Computed values

## one Ne atom on free-standing monolayer 1H-WS2 with a vacancy of one W and three of its S neighbours (cut from the upper face), at the transition state for passing through
r2SCAN+rVV10 results
remark: the defect has reconstructed, with an atom moved to another site; within the noise
imaginary frequency along the reaction coordinate with the sheet fixed: 19 cm-1